{"formula": "zinc diarsenide", "sg": "P21/c", "case": "(100) facet, terminated by ZnAs over 2 As, from the bulk band edges", "xc": "r²SCAN", "E_vac − E_CBM [eV]": 3.95}
{"formula": "CoNa4O4", "sg": "P-1", "case": "(10-1) facet, terminated by Na over NaO, from the bulk band edges", "xc": "r²SCAN+U", "E_vac − E_CBM [eV]": 1.82}
{"formula": "ErBa2Cl7", "sg": "P21/c", "case": "(010) facet, terminated by Cl over Er, from the bulk band edges", "xc": "r²SCAN+rVV10", "remark": "4f levels left out", "E_vac − E_CBM [eV]": 2.47}
{"formula": "Bi2CaO4", "sg": "C2/m", "case": "(10-1) facet, terminated by O over O and Bi, from the bulk band edges", "xc": "r²SCAN", "E_vac − E_CBM [eV]": 4.09}